α-cristobalite SiO2(101) with 4.9 single silanols per nm², etch step (*O)3Si(OH) + HCl(g) + H2O(g) → (*O)3SiCl + H2O(g) + H2O(g) (HCl replacing OH, with H2O as the proton's relay), 1.63 nm² cell by rev-vdW-DF2//r²SCAN+rVV10 (remark: r2SCAN+rVV10 missed its lab check on barriers; a higher saddle may lie on the way; the saddle covers only a later part of the step) -> barrier height measured from the adsorbed state 1.41 eV, energy of the transition state relative to the isolated reactants 0.12 eV, effective activation energy E_a,eff (largest uphill climb from any state to a later one, desorption included) 1.47 eV
clean Ge-terminated Si(001)-(2×1), reaction SiHCl3(g) → SiHCl2* + Cl* (dissociative adsorption; the two halves go to the two atoms of one dimer) at whichever two nearby dimer atoms give the lowest path (bare Ge and bare Ge), 2.36 nm² simulation cell by HSE06-D3(BJ)//r²SCAN+rVV10 (remark: r2SCAN+rVV10 missed its lab check on barriers) -> ΔE‡ (from the adsorbed state) 0.37 eV, apparent activation energy (TS relative to the separated reactants) -0.19 eV, reverse activation barrier E_a(rev) 1.72 eV, energetic span of the reaction path (largest rise from any state to a later one) 0.37 eV
amorphous Si3N4 slab terminated by F (4.3 per nm²) and NH (4.3 per nm²), reaction HfCp(NMe2)3 → Hf(C5H5)(NMe2)2* + NMe2* (opening one of the surface's Si-N bonds; HfCp(NMe2)3 = (cyclopentadienyl)tris(dimethylamido)hafnium), 1.16 nm² periodic slab model by rev-vdW-DF2//r²SCAN+rVV10 (remark: r2SCAN+rVV10 missed its lab check on barriers; a higher saddle may lie on the way; crowded by its periodic images; its edge-sharing tetrahedra may be unusually reactive; one patch of a glass that a learned potential made; the adsorbed molecule has a nearly broken bond; the saddle covers only part of the step; the slab has a lower form) -> barrier height measured from the adsorbed state 0.27 eV
a-HfO2 slab with 6.7 surface OH per nm², reaction C6H6N* + H* → aniline at a full inhibitor layer of aniline (bound by aniline + OH* → C6H6N* + H2O; 4.2 per nm²), 1.19 nm² periodic slab model by rev-vdW-DF2//r²SCAN+rVV10 (remark: r2SCAN+rVV10 missed its lab check on layers' densities and losses; a higher saddle may lie on the way; an unconfirmed saddle; one patch of a glass that a learned potential made) -> energy barrier to reaction 0.63 eV
(2×1) Si(100) with H on every dimer atom, one each, etch step (*O)(*Si)(*SiH)SiF + HF(g) + H2O(g) → (*O)(*Si)SiF2 + *SiH2 + H2O(g) (HF breaking the Si-Si dimer bond, with H2O as the proton's relay; O inserted in one of its back bonds), in-plane supercell area: 1.18 nm2 by rev-vdW-DF2//r²SCAN+rVV10 (remark: r2SCAN+rVV10 missed its lab check on barriers) -> barrier height measured from the adsorbed state 1.05 eV, energy of the transition state relative to the isolated reactants 0.21 eV, reverse barrier from the adsorbed products 2.15 eV
pristine Ru(0001), reaction HfCl4 → HfCl3* + Cl*, 1.01 nm² periodic slab model by rev-vdW-DF2//r²SCAN+rVV10 (remark: r2SCAN+rVV10 missed its lab check on barriers; the saddle may be that of another motion) -> barrier height measured from the adsorbed state 0.08 eV, apparent barrier (transition state vs. separated reactants) -2.32 eV
clean (100) surface of TiN, reaction [C4H9O3P]H* + HfCl4 → [C4H9O3P]HfCl3* + HCl at a full inhibitor layer of butylphosphonic acid (bound by BuPO3H2 → PC4H10O3* + ½ H2; 5.6 per nm²), 1.78 nm² periodic slab model by r²SCAN+rVV10 (remark: not checked against measurements; from a constrained structure, not a true saddle; its electronic state is in doubt) -> barrier height measured from the adsorbed state 4.98 eV